DFT results

Within hybrid DFT (HSE06), a defect pair of Hf-site Lu and Hf-site Ti (LuHf–TiHf) in m-HfO<sub>2</sub> (charge +1, spin 1, about C1 symmetry, nucleus: O with 1 Ti at 1.82 Å, 1 Hf at 2.20 Å and 1 Lu at 2.26 Å, 2.59 Å from the atom with the most spin) is found to have a site-projected net spin of p character (PAW sphere) of 0.077 electrons.

A defect pair of Al-site Ca and Al-site Ge (CaAl–GeAl) in alpha-Al<sub>2</sub>O<sub>3</sub> [R-3c, #167] (charge +2, spin 1, about C1 symmetry, nucleus: O with 3 Al at 1.86 to 1.93 Å and 1 Ca at 2.14 Å, 2.14 Å from the atom with the most spin) was studied in hybrid DFT (HSE06), where its site-projected net spin of p character (PAW sphere) equals 0.338 electrons.